{"formula": "AuCrTe2", "sg": "R-3m", "case": "(11-20) surface, 7.9 Å film", "xc": "HSE12s", "net spin moment [μB/atom]": 0.8}